* Rb2CaMgF6 [No. 225]: AK13 one-third of the trace of the high-frequency dielectric tensor 1.970, isotropically averaged refractive index n(λ → ∞) 1.403, birefringence n∥ − n⊥ relative to the optic axis 0.000
* La6MoO12 [R-3], +1.5% biaxial strain in the (10-10) plane: r2SCAN+D3(BJ) one-third of the trace of the high-frequency dielectric tensor 4.550, isotropically averaged refractive index n(λ → ∞) 2.133
* K3ClBr2 [P-3m1], at 1.5 GPa: DFT (LDA) one-third of the trace of the high-frequency dielectric tensor 2.643, isotropically averaged refractive index n(λ → ∞) 1.626, birefringence n∥ − n⊥ relative to the optic axis -0.003
* RbK2H2F [No. 139]: DFT (LDA) one-third of the trace of the high-frequency dielectric tensor 2.642, isotropically averaged refractive index n(λ → ∞) 1.625, birefringence n∥ − n⊥ relative to the optic axis 0.002
* Mg3Cd2ZnSe6 [No. 156]: DFT-PBEsol (remark: doubtful) one-third of the trace of the high-frequency dielectric tensor 6.043, mean κ_lat (T = 300 K) 4.920 W/m-K, κph(300 K) perpendicular to the c axis 5.966 W/m-K, κL along the c axis at 300 K 2.828 W/m-K, average lattice thermal conductivity of the isotopically pure crystal at 300 K 5.080 W/m-K, isotropically averaged refractive index n(λ → ∞) 2.458
* Ba3SrO4 [No. 221]: DFT-r2SCAN one-third of the trace of the high-frequency dielectric tensor 3.800, isotropically averaged refractive index n(λ → ∞) 1.949, birefringence n∥ − n⊥ relative to the optic axis 0.000
* AgAl3As2Te2 [No. 115], (100) plane strained biaxially by +0.8%: r2SCAN+D3(BJ) (remark: doubtful) one-third of the trace of the high-frequency dielectric tensor 8.024, isotropically averaged refractive index n(λ → ∞) 2.833
* BaScAgS2Se [No. 63], under 3 GPa pressure: DFT-PBEsol (remark: doubtful) one-third of the trace of the high-frequency dielectric tensor 8.301, isotropically averaged refractive index n(λ → ∞) 2.881
* YSc2In2N5 [No. 8], (001) plane strained biaxially by +3%: DFT-PBEsol (remark: doubtful) one-third of the trace of the high-frequency dielectric tensor 9.742, isotropically averaged refractive index n(λ → ∞) 3.121
* magnesium telluride [No. 216], strained +4.5% in shear between [001] and [110]: DFT-PBEsol one-third of the trace of the high-frequency dielectric tensor 5.666, isotropically averaged refractive index n(λ → ∞) 2.380
* sodium digermanate [No. 12], in the Na2Ti2O5 lattice: DFT-PBEsol (remark: doubtful) one-third of the trace of the high-frequency dielectric tensor 3.669, isotropically averaged refractive index n(λ → ∞) 1.915
* diindium pentatelluride [No. 87]: DFT-PBEsol (remark: doubtful) one-third of the trace of the high-frequency dielectric tensor 16.13, isotropically averaged refractive index n(λ → ∞) 4.017
* lithium azide [No. 140]: DFT-PBEsol one-third of the trace of the high-frequency dielectric tensor 3.432, isotropically averaged refractive index n(λ → ∞) 1.852, birefringence n∥ − n⊥ relative to the optic axis -0.415
* CsAu2RhCl6 [No. 148]: DFT-PBEsol (remark: doubtful) one-third of the trace of the high-frequency dielectric tensor 4.716, isotropically averaged refractive index n(λ → ∞) 2.172
* rubidium hydride [No. 194]: DFT-r2SCAN one-third of the trace of the high-frequency dielectric tensor 2.666, isotropically averaged refractive index n(λ → ∞) 1.633, birefringence n∥ − n⊥ relative to the optic axis 0.014
* K4InI3Br2 [No. 12]: HLE16 one-third of the trace of the high-frequency dielectric tensor 2.612, isotropically averaged refractive index n(λ → ∞) 1.616
* double perovskite Sr2AlTaO6 [Fm-3m]: DFT-r2SCAN one-third of the trace of the high-frequency dielectric tensor 4.016, isotropically averaged refractive index n(λ → ∞) 2.004, birefringence n∥ − n⊥ relative to the optic axis 0.000
* CsGeSe3 [P-1], on the lattice of CsSnSe3: DFT-PBEsol (remark: doubtful) one-third of the trace of the high-frequency dielectric tensor 6.685, isotropically averaged refractive index n(λ → ∞) 2.586
* NaPtPS2O2 [No. 46]: DFT-PBEsol one-third of the trace of the high-frequency dielectric tensor 3.756, isotropically averaged refractive index n(λ → ∞) 1.938
* Li2YScSe2S2 [P2/m]: DFT-r2SCAN one-third of the trace of the high-frequency dielectric tensor 6.124, isotropically averaged refractive index n(λ → ∞) 2.475
* BeZnTeSe [No. 1]: DFT-PBEsol (remark: doubtful: it relaxed to a cell whose proportions differ from the given one's by over 8%) one-third of the trace of the high-frequency dielectric tensor 7.597, isotropically averaged refractive index n(λ → ∞) 2.756
* BaPbWO6 [No. 149]: DFT (LDA) one-third of the trace of the high-frequency dielectric tensor 4.994, isotropically averaged refractive index n(λ → ∞) 2.235
* CsKAgSb [No. 11]: r2SCAN+D3(BJ)-ATM one-third of the trace of the high-frequency dielectric tensor 6.306, isotropically averaged refractive index n(λ → ∞) 2.511
* CaMgSe2 [C2/m]: r2SCAN+D3(BJ) one-third of the trace of the high-frequency dielectric tensor 4.411, isotropically averaged refractive index n(λ → ∞) 2.100